At the DFT-r2SCAN level, YMg$_{3}$Ag$_{4}$ (P4/mmm) shows a Mg–Ag nearest-neighbor distance of 2.87 Å and an Y–Ag nearest-neighbor distance of 3.03 Å. At the DFT-r2SCAN level, Pd$_{2}$AuZn$_{6}$ (P-62m) shows a Pd–Zn nearest-neighbor distance of 2.56 Å and an Au–Zn nearest-neighbor distance of 2.67 Å. At the r²SCAN+rVV10 level, Tl2ZrBr4Cl2 (C2/m) shows a Zr–Cl nearest-neighbor distance of 2.45 Å, a Zr–Br nearest-neighbor distance of 2.64 Å and a Tl–Cl nearest-neighbor distance of 3.24 Å. At the DFT-r2SCAN level, AgGa$_{4}$Al$_{5}$ (C2/m) shows an Ag–Al nearest-neighbor distance of 2.78 Å and a Ga–Al nearest-neighbor distance of 2.78 Å. At the DFT-r2SCAN level, PrAsS (Pnma) shows a smallest arsenic–arsenic separation d$_{min}$ of 2.56 Å and a Pr–S nearest-neighbor distance of 2.90 Å. At the DFT-r2SCAN level, TiNiPt$_{3}$ (C2/m) shows a Ni–Pt nearest-neighbor distance of 2.61 Å and a Ti–Pt nearest-neighbor distance of 2.61 Å. At the r²SCAN+rVV10 level, Na$_{3}$GdAt$_{6}$ (C2) shows a Gd–At nearest-neighbor distance of 3.15 Å and a Na–At nearest-neighbor distance of 3.22 Å. At the DFT-r2SCAN level, CeNi2Sn2 (I4/mmm) shows a Ni–Sn nearest-neighbor distance of 2.50 Å and a Ce–Ni nearest-neighbor distance of 3.41 Å. At the DFT-r2SCAN level, BaZn$_{2}$P$_{2}$ (P-3m1) shows a Zn–P nearest-neighbor distance of 2.48 Å and a Ba–P nearest-neighbor distance of 3.21 Å. At the DFT-r2SCAN level, K$_{2}$CaMgF$_{6}$ (P4/mmm) shows a Mg–F nearest-neighbor distance of 1.96 Å, a Ca–F nearest-neighbor distance of 2.13 Å and a K–F nearest-neighbor distance of 2.95 Å. At the DFT-r2SCAN level, La3Ag2Al (P-3m1) shows a La–Ag nearest-neighbor distance of 3.27 Å and a La–Al nearest-neighbor distance of 3.30 Å. According to DFT-r2SCAN, Ni$_{6}$IrCu$_{2}$ (C2/m) has a Ni–Cu nearest-neighbor distance of 2.38 Å and a smallest iridium–iridium separation d$_{min}$ of 2.51 Å. According to DFT-r2SCAN, Rb2KInF6 (I4/m) has an In–F nearest-neighbor distance of 2.08 Å, a K–F nearest-neighbor distance of 2.55 Å and a Rb–F nearest-neighbor distance of 2.87 Å. According to DFT-r2SCAN, K$_{4}$Sn$_{9}$ (P2$_{1}$/c) has a smallest tin–tin separation d$_{min}$ of 2.94 Å and a K–Sn nearest-neighbor distance of 3.48 Å. At the DFT-r2SCAN level, K3La3PuO8 (R-3m) shows a Pu–O nearest-neighbor distance of 2.25 Å, a La–O nearest-neighbor distance of 2.43 Å and a K–O nearest-neighbor distance of 2.87 Å. According to r²SCAN+U, Cu$_{9}$O$_{2}$(PO$_{4}$)$_{4}$(OH)$_{2}$ (P-1) has a H–O nearest-neighbor distance of 0.99 Å, a P–O nearest-neighbor distance of 1.53 Å and a Cu–O nearest-neighbor distance of 1.91 Å. At the r²SCAN+rVV10 level, Ni2SnTe3 (P-3m1) shows a Ni–Te nearest-neighbor distance of 2.52 Å and a Ni–Sn nearest-neighbor distance of 2.65 Å. At the DFT-r2SCAN level, RbAgHfF$_{6}$ (P-31c) shows a Hf–F nearest-neighbor distance of 2.01 Å, an Ag–F nearest-neighbor distance of 2.47 Å and a Rb–F nearest-neighbor distance of 2.83 Å. At the r²SCAN+U+rVV10 level, RbNaMnBr$_{4}$ (P2$_{1}$/m) shows a Mn–Br nearest-neighbor distance of 2.47 Å, a Na–Br nearest-neighbor distance of 2.91 Å and a Rb–Br nearest-neighbor distance of 3.30 Å. At the r²SCAN+rVV10 level, PtAu$_{2}$F$_{8}$ (P-1) shows a Pt–F nearest-neighbor distance of 1.93 Å and an Au–F nearest-neighbor distance of 1.96 Å. According to DFT-r2SCAN, V$_{3}$Rh$_{4}$Zn (Pmma) has a V–Rh nearest-neighbor distance of 2.59 Å and a Rh–Zn nearest-neighbor distance of 2.62 Å. At the DFT-r2SCAN level, Ca$_{3}$Au$_{2}$Ga$_{4}$ (C2/m) shows a smallest gallium–gallium separation d$_{min}$ of 2.59 Å, an Au–Ga nearest-neighbor distance of 2.62 Å and a Ca–Ga nearest-neighbor distance of 3.04 Å. According to DFT-r2SCAN, V$_{3}$Rh$_{2}$ (I4/mmm) has a V–Rh nearest-neighbor distance of 2.51 Å and a smallest vanadium–vanadium separation d$_{min}$ of 2.56 Å. According to DFT-r2SCAN, orcelite (Ni$_{5}$As$_{2}$) has a Ni–As nearest-neighbor distance of 2.28 Å.